Computed values

Crystal & Theory & Remark & Dissociation energy at 0 K [eV] \\
\hline
the gas-phase dissociation Cr(CO)4(SMe2) → Cr(CO)3(SMe2) + CO & ωB97M-V//ωB97X-D3(BJ) & not checked against measurements & 1.58 \\